NbTiC2 in Pmmn by DFT-PBEsol (remark: without LO-TO splitting) -> top optical phonon 655 cm-1
Cu1 In2 Nb1 in P4/mmm by DFT-HSE06 (remark: without LO-TO splitting) -> top optical phonon 224 cm-1
SiSSe in Ima2, at 8 GPa by optB86b-vdW (remark: without LO-TO splitting) -> top optical phonon 587 cm-1
ZnGa2Se4 in P-42m by SCAN+rVV10 -> energy of formation -0.68 eV/atom
Cl1 P1 Se1 in P2$_{1}$/m by rVV10 -> density 3.431 g/cm³, mean distance to the nearest neighbour 2.495 Å, lattice constant a 6.087 Å, lattice constant b 3.663 Å, lattice constant c 6.313 Å, β of the conventional cell 91.02 °
Hg1 Mn4 S2 Te3 in R3m, constrained to the HgZn$_{4}$S$_{2}$Te$_{3}$ lattice by DFT-r2SCAN -> net moment 1.99 μB/atom
C4 Fe4 La1 Sr3 in I4mm by DFT-r2SCAN -> density of states within about 0.4 eV of the Fermi level 0.716 states/eV per atom, shear modulus (Hill average) 30.78 GPa, Young's modulus (Hill average) 80.04 GPa, elastic constant C11 208.9 GPa, elastic constant C12 21.52 GPa, elastic constant C13 23.68 GPa
Co2 Ga1 Ge1 in Fm$\bar{3}$m, +3% (001) biaxial strain by DFT-PBEsol -> lowest optical phonon at the zone centre (negative if imaginary) 149.0 cm⁻¹
Ga3 In1 S1 Se2 Te1 in Cm by r²SCAN+D3(BJ) -> mean distance from In to its 4 nearest neighbours 2.594 Å, mean distance from Ga to its 4 nearest neighbours 2.502 Å
Ag1 Cl4 Mg1 Rb1 in I4mm by optB88-vdW -> mean electron mass 0.54 m_e
P3 W2 in P$\bar{6}$m2 by HSE12s -> volume 15.3 Å³/atom
ordered HgS$_{0.25}$Te$_{0.75}$ in P3m1 by r²SCAN0 (remark: doubtful: the k-mesh, or the interpolation on it, may be too coarse) -> calculated smallest direct gap 0.396 eV
Cu2 Mg1 Mo1 in P4/mmm by WC -> density of states within about 0.2 eV of the Fermi level 0.466 states/eV per atom, mean Fermi velocity 5.434 10⁵ m/s
ordered Rb$_{0.5}$K$_{0.5}$Br in Fm$\bar{3}$m by DFT-PBEsol -> calculated smallest direct gap 4.201 eV
Nb1 Ni2 Ru4 Ta1 in I4/mmm by DFT-r2SCAN -> density of states within about 0.2 eV of the Fermi level 0.791 states/eV per atom
Ca1 H6 Mg2 in P4/mmm by PET-OMAD-S (machine-learned potential) -> elastic constant C44 15.02 GPa, Poisson's ratio (Hill average) 0.273, longitudinal speed of sound in a polycrystal 7.087 km/s, transverse speed of sound in a polycrystal 3.962 km/s, elastic Debye temperature 579.4 K
Ga1 Sb1 Sn1 Te4 in R3m by r²SCAN+rVV10 -> volume 30.3 Å³/atom
Al2 Ba1 S4 in I422 by MACE-MPA-0+D3(BJ) (machine-learned potential) -> elastic constant C44 25.45 GPa, Poisson's ratio (Hill average) 0.264, longitudinal speed of sound in a polycrystal 5.007 km/s, transverse speed of sound in a polycrystal 2.837 km/s, elastic Debye temperature 321.8 K
ordered Sc$_{0.75}$Al$_{0.25}$N in R$\bar{3}$m, +2% (0001) biaxial strain by DFT-PBEsol -> volume 10.8 Å³/atom
N1 Ru1 W2 in P$\bar{6}$m2 by DFT-HSE06 -> elastic constant C13 229.6 GPa, elastic constant C33 742.3 GPa, elastic constant C44 189.5 GPa, Poisson's ratio (Hill average) 0.313, longitudinal speed of sound in a polycrystal 6.010 km/s, transverse speed of sound in a polycrystal 3.136 km/s
RbGaAsH in P3m1 by optPBE-vdW (remark: doubtful) -> hole mass (harmonic mean over directions) 0.125 m_e
L12 Pt$_{3}$Sn, +1% (001) biaxial strain by MS0 -> density of states within about 0.2 eV of the Fermi level 0.304 states/eV per atom, mean Fermi velocity 3.366 10⁵ m/s, energy relative to the unstrained cell 3.884 meV/atom, mean in-plane stress, positive in tension 2.904 GPa
N2 Ta1 V1 in P31m by DFT-PBEsol (remark: doubtful) -> density of states within about 0.4 eV of the Fermi level 0.236 states/eV per atom
Rh2In3 in P-3m1 by MACE-MPA-0 (machine-learned potential) -> shear modulus (Hill average) 44.26 GPa, Young's modulus (Hill average) 115.2 GPa, elastic constant C11 150.6 GPa, elastic constant C12 68.37 GPa, elastic constant C13 61.70 GPa, elastic constant C33 187.0 GPa